First-principles data

r2SCAN on HSE06 geometries gives the Fe_i-B_Si associate in Si (silicon) (charge 0, spin 3/2, about C3v symmetry, nucleus: Si with 4 Si at 2.35 to 2.36 Å, 4.54 Å from the atom with the most spin, mean of 3 alike) (remark: the isotropic part lacks core polarization) a ²⁹Si isotropic hf coupling (Axx + Ayy + Azz)/3 of -2.94 MHz and a b(²⁹Si) (A∥ = a + 2b) of -0.34 MHz.

HSE06 on r2SCAN geometries gives a Zn atom (bonded to 4 O at 1.87 to 2.29 Å) in amorphous In-Ga-Zn oxide (In:Ga:Zn = 4:2:3) (defect-free, quenched sample 5) (remark: such values missed their lab check; a learned potential made the glass) a ⁶⁷Zn quadrupole coupling constant (C_Q) of -37.6 MHz.

r2SCAN+rVV10 gives AlEt3 adsorbed on β-Si3N4(0001) with 6.0 OH and 6.0 NH per nm² (molecularly adsorbed at 0.67 per nm²) (remark: the surface is metastable, as it has a lower form) a deformation energy of the substrate of 0.32 eV, a deformation energy of the adsorbate of 0.28 eV, an interaction energy of adsorbate and substrate frozen in their adsorbed geometries of -1.88 eV and a non-local van der Waals contribution to the adsorption energy of -0.50 eV.

HSE06 on r2SCAN geometries predicts that a Zn atom (neighbours O at 1.86, 1.91, 2.02 and 2.24 Å; nearest metal Zn at 2.73 Å; 2.26 Å from the defect) at an O vacancy (charge +1; the missing O was bonded to 2 In and 2 Zn; nearest metals In at 1.8 Å, In at 2.1 Å, Zn at 2.2 Å, Zn at 2.3 Å and Ga at 3.4 Å) in low-density a-InGaZnO4 (ρ = 5.24 g/cm³) (remark: not checked against measurements; a learned potential made the glass; the isotropic part lacks core polarization; this form is never the stable one in HSE06) has an A_iso(⁶⁷Zn) of -5.9 MHz, a principal ⁶⁷Zn HFCC (smallest in magnitude) of -3.6 MHz, a ⁶⁷Zn hyperfine principal value (intermediate in magnitude) of -5.6 MHz and a principal ⁶⁷Zn hyperfine coupling constant of largest magnitude of -8.4 MHz.

transition-state theory on r2SCAN+rVV10 predicts that the reaction C2H3O2* + H2 → AcOH + H* at a full inhibitor layer of acetic acid (bound by AcOH + OH* → C2H3O2* + H2O; 5.7 per nm²) on OH-terminated wz-CoO(0001), 5.7 bridge-bonded OH per nm², a model for cobalt's native oxide (lateral cell area 1.40 nm², under 10 Pa of gas) (remark: this method missed its lab check on layers' densities and losses; a higher saddle may lie on the way; the saddle may be that of another motion; the top comes before the co-reactant splits) has a log10(r_net / s⁻¹) per site at 150 °C, competing reactions neglected of -17.4, a log10(r_net / s⁻¹) per site at 250 °C, competing reactions neglected of -12.6, a log10(r_net / s⁻¹) per site at 350 °C, competing reactions neglected of -9.3 and a log10(r_net / s⁻¹) per site at 450 °C, competing reactions neglected of -7.0.

HSE06-D3(BJ) on r2SCAN+rVV10 geometries gives a bilayer of H-WSTe (Te-W-S from the bottom) on MoSe2 in AbA BaB stacking (sites lettered from the bottom, anions in capitals, strained to a common lattice) (remark: not checked against measurements) a dipole potential step (upper vacuum relative to lower vacuum) of -1399.0 mV.

LAK on r2SCAN geometries gives an O atom (bonded to 1 In and 2 Zn; 1.82 Å from the defect) at interstitial H (charge -1; as a hydroxyl; nearest metals Zn at 2.5 Å, In at 2.6 Å, In at 2.6 Å, Zn at 2.9 Å and Ga at 3.0 Å) in amorphous In-Ga-Zn-O (In:Ga:Zn = 2:2:1) (remark: such values missed their lab check; a learned potential made the glass; metals trap two of the electrons, and in HSE06 such forms are almost never as stable as charge +1; includes a lasting rearrangement of the glass) an oxygen-17 quadrupolar coupling C_Q of 4.03 MHz.

transition-state theory on rev-vdW-DF2//r2SCAN+rVV10 predicts that the reaction [C4H10O3P]H* + MoO2Cl2 → [C4H10O3P]MoOCl2(OH)* at a full inhibitor layer of butylphosphonic acid (bound by BuPO3H2 + OH* → PC4H10O3* + H2O; 4.5 per nm²), less one molecule per cell, on hydroxylated m-ZrO2(-111) surface (4.5 bridging OH/nm²) (lateral cell area 1.33 nm², under 10 Pa of gas) (remark: not checked against measurements; a chelated product may be lower; an unconfirmed saddle; the product can fall back, so it assumes a further step that takes 1 s; the reference layer relaxed to a lower form; with estimated vibrations) has a log10(r_net / s⁻¹) per site at 250 °C, competing reactions neglected of -14.4, a log10(r_net / s⁻¹) per site at 400 °C, competing reactions neglected of -14.5 and a log10(r_net / s⁻¹) per site at 550 °C, competing reactions neglected of -14.5.

harmonic transition-state theory on RPBE//rev-vdW-DF2 gives the surface reaction AlH(CH3)2* + TiBr4* → AlH(CH3)2Br* + TiBr3* on the Al-terminated γ-TiAl(110) surface (remark: a bond is so stretched that an adsorbate may be little more than its pieces; may include the slab's own magnetism; the barrier may be too low, as DFT didn't follow the whole path) a log10 of the reverse rate constant in s⁻¹ at 300 °C, per site at unit coverages of 2.1.

PBEsol ΔSCF on r2SCAN+rVV10 geometries predicts that a surface Cu atom (bonded to 9 Cu, and to B of the adsorbate; level with the adsorbate-free surface's top heavy atom; one of 2 alike) beside intact adsorbed BCl2 on clean Cu(111) (surface concentration Γ = 1.14 nm⁻²) (remark: its lab check passed, but had no case like this) has a Cu 2p3/2 binding energy (referenced to the Fermi level, calibrated to one measured line) of 933.02 eV and a Cu 2p3/2 core-level shift with respect to the substrate line of 0.21 eV.

rev-vdW-DF2 gives the reaction NO* → N* + O* on Co/Si-terminated CoSi(100) (remark: not checked against measurements) a surface reaction energy ΔE, each adsorbate in its own cell of -1.33 eV.

transition-state theory on r2SCAN+rVV10 predicts that the reaction triazole → C2H3N3* (with its ring open; triazole = 1,2,4-triazole) on TiN(100) (clean surface) (lateral cell area 1.16 nm², under 10 Pa of gas) (remark: this method missed its lab check on sticking probabilities; with estimated vibrations) has a log₁₀ of the Arrhenius prefactor for the surface reaction starting from the adsorbed state, in s⁻¹, at 250 °C of 12.9 and a log10 k_fwd (k_fwd in s⁻¹, adsorbed reactant) at 250 °C of 2.3.

HSE06 on r2SCAN+rVV10 geometries predicts that α-PbO2-type TiO2 with 1 Be for Ti and 1 W for Ti in 8 formula units (lowest arrangement found, stress-free, space group P1) (remark: not checked against measurements; the α-PbO2-type cell is partly reconstructed; the α-PbO2-type cell's phonons weren't tested) has a computed VBM–CBM gap of 3.8 eV.

r2SCAN+rVV10 predicts that the reaction Al* + 3 F* + 3 H(Me2amd)(g) → Al(Me2amd)3(g) + 3 HF(g) (Me2amd = N,N'-dimethylacetamidinate) at the added Al atom (originally bonded to 5 F) on alpha-AlF3 (01-12) slab with one surplus AlF3 formula unit on the surface (cell area 1.92 nm²) (remark: this method missed its lab check on which materials etch) has a ΔE_rxn per atom removed (overall reaction) of 4.45 eV.

HSE06 on r2SCAN geometries gives an O atom (bonded to 3 In and 1 Ga; 2.82 Å from the defect) at interstitial H (charge -1; as a hydroxyl; nearest metals In at 2.5 Å, In at 2.5 Å, In at 2.8 Å, In at 3.0 Å and In at 3.1 Å) in a-InGaO (In:Ga = 3:1) (remark: such values missed their lab check; a learned potential made the glass; it may ionize in a larger cell; metals trap two of the electrons, and in HSE06 such forms are almost never as stable as charge +1; includes a lasting rearrangement of the glass) an oxygen-17 quadrupolar coupling C_Q of -2.75 MHz.

r2SCAN+rVV10 predicts that a bilayer of GaSe-type In2SSe (Se-In-In-S from the bottom) on InSe in AbbA BccB stacking (stacking sequence read from the bottom up, capital letters denote anions, lattice-matched by strain) (remark: not checked against measurements) has a spacing of the atomic planes bounding the van der Waals gap of 3.143 Å, a dipole potential step (upper vacuum relative to lower vacuum) of -179.3 mV, an in-plane rigid-layer mode frequency of 12.8 cm-1, a rigid-layer LBM frequency of 23.4 cm-1 and a sheet density of electrons donated by the lower layer to the upper layer of 0.47 ×10¹² cm⁻².

DFT-LDA gives Ca and Si co-doped wurtzite AlN (8.33% and 8.33% of cation sites, respectively) (no applied stress, one SQS realization with cell contents Al40Ca4Si4N48) a longitudinal acoustic velocity along c (open circuit) of 10.30 km/s.

RPBE-D3//r2SCAN+rVV10 gives Mo(C6H6)2 on the bare Cu2O(111) surface (coverage 0.81 per nm², reacted: split into MoC6H6O (with O from the surface, on O) and C6H6 (on Cu), 6 Mo-C bonds opened) (remark: not checked against measurements; other products may be lower) a ΔE_ads, reactive, from the gas phase (exothermic < 0) of -3.86 eV.

HSE06 on r2SCAN geometries predicts that an In atom (bonded to 5 O; to 6 O without the defect; 2.50 Å from the defect) at an O vacancy holding one H (charge +1; as H on metal; the missing O was bonded to 3 In and 1 Ga; nearest metals Ga at 2.0 Å, In at 2.3 Å, In at 2.4 Å, In at 2.5 Å and In at 2.9 Å) in amorphous In-Ga-Zn-O (In:Ga:Zn = 3:1:1) (remark: such values missed their lab check, which had only other elements; a learned potential made the glass) has a nuclear quadrupole interaction constant C_Q(¹¹⁵In) of -208 MHz.

DD-RSH-CAM gives As_Mo in 2H-molybdenum disulfide in P63/mmc (remark: this method missed its lab check) a (0/-) level relative to the valence band maximum of 0.33 eV and a (0/-) level's depth below the conduction band minimum of 1.14 eV.

r²SCAN predicts that H_i in Si2CN4 (silicon carbodiimide nitride) in Aea2 has a nearest-neighbour distance dNN of H (neighbour: N), charge +1 of 1.04 Å and a nearest-neighbour distance dNN of H (neighbour: C), charge -1 of 1.11 Å.

TASK on r2SCAN geometries predicts that P63mc 4H-SiC with 6.25% P occupancy of the Si sublattice (3.0×10²¹ cm⁻³) (dopants: neutral and periodic, site: quasi-cubic, neighbors: 4 C, lattice: undoped r2SCAN, site symmetry: 3m, SOC: off) (remark: not checked against measurements; another form is close in energy, and other methods may prefer it; the Fermi level is uncertain) has an EF − E_CBM of 0.457 eV.

RPBE//rev-vdW-DF2 gives the reaction Ru(chd)(CO)3* → Ru(cyclo[CH2CHCHCHCHCH])(CO)3* + H* on Ru(0001) precovered with 7.5 H per nm² (1.59 nm² cell, chd: 1,3-cyclohexadiene) an Ea from the adsorbed reactant of 0.97 eV, a transition-state energy referenced to the vapour-phase reactant of 0.08 eV and an ETS(covered) − ETS(clean), both relative to the gas phase of 0.35 eV.

ωB97M-V//r2SCAN+rVV10 gives the reaction [C2H5O]* + HfCp(NMe2)3 → NMe2* + [C2H5O]Hf(C5H5)(NMe2)2 (HfCp(NMe2)3 = (cyclopentadienyl)tris(dimethylamido)hafnium) at a full inhibitor layer of ethanol (bound by EtOH + OH* → C2H5O* + H2O; 5.9 per nm²) on a-HfO2 with an OH site density of 6.7 sites/nm² (supercell area of 1.19 nm²) (remark: not checked against measurements; one patch of a glass that a learned potential made) a ΔEr for non-interacting reactants going to non-interacting products of 0.55 eV.